Calculated properties

At the PBEsol level, Ca2Pd2In in Immm shows a volume of 22 Å³ per atom.

According to AM05, tetragonal Ag1 Li1 O4 Sr2 in P4/mmm (under uniaxial strain of +3% in the [001] direction) has a volume of 14 Å³ per atom.

At the PBEsol level, tetragonal Cd1 S2 Se1 Zn2 in I-4m2 shows a volume of 22 Å³ per atom.

According to r2SCAN+rVV10, rhombohedral In1 O2 Tl1 in R-3m has a volume of 15 Å³ per atom.

According to PBEsol, tetragonal B2 N1 P1 in P-4m2 (under 6 GPa) has a volume of 8 Å³ per atom.

According to PET-MAD-S 1.6 (machine-learned potential), In2S in P-3m1 has a volume of 26 Å³ per atom.

According to LDA, orthorhombic In1 La1 S3 in Pnma has a volume of 22 Å³ per atom.

At the PET-OMAD-S (machine-learned potential) level, monoclinic Ge2 Pt2 S1 Te1 in P21 (under 20 GPa) shows a volume of 17 Å³ per atom.

At the PBEsol level, trigonal Al1 In1 Sb2 in P3m1 (-1.5% (0001) biaxial strain) shows a volume of 31 Å³ per atom.

According to PET-OMAD-S (machine-learned potential), tetragonal Ga1 La1 Si1 in I41md has a volume of 22 Å³ per atom.

At the LDA level, SrMg2Zn2 in C2/m shows a volume of 23 Å³ per atom.

At the r2SCAN+SOC level, WMoPtAl9 in P312 shows a volume of 15 Å³ per atom.

At the r²SCAN level, hexagonal Ba1 O18 Pb5 Sr2 Ta4 in P-6 shows a volume of 16 Å³ per atom.

According to HISS, tetragonal As4 Cu1 Zr2 in P-4m2 (-1.5% (001) biaxial strain) has a volume of 18 Å³ per atom.

At the SCAN level, tetragonal C3 Si2 in I-4m2 (under 2.5 GPa) shows a volume of 9 Å³ per atom.

At the MACE-MPA-0 (machine-learned potential) level, rhombohedral Cr1 Pb1 S2 in R-3m shows a volume of 23 Å³ per atom.

According to PBEsol, TaNb3Sn2 in Amm2 has a volume of 19 Å³ per atom.

At the PBEsol level, trigonal Al3 P1 Sb2 in P3m1 (under 3 GPa) shows a volume of 25 Å³ per atom.

According to vdW-DF3-opt2, monoclinic Nb1 Se4 Ti1 in P2/m (-2% (001) biaxial strain) has a volume of 21 Å³ per atom.

At the r2SCAN+D3(BJ)-ATM level, tetragonal F5 Ga1 K2 in P4/mmm shows a volume of 17 Å³ per atom.

According to r²SCAN, monoclinic Cd3 Ga1 In2 Sr2 Zn2 in C2 has a volume of 24 Å³ per atom.

According to PBEsol, B20 RuSi has a volume of 13 Å³ per atom.

At the LDA level, rhombohedral C1 Ta2 Zn1 in R-3m shows a volume of 14 Å³ per atom.

According to r²SCAN, BeCd4S2Se3 in R3m has a volume of 25 Å³ per atom.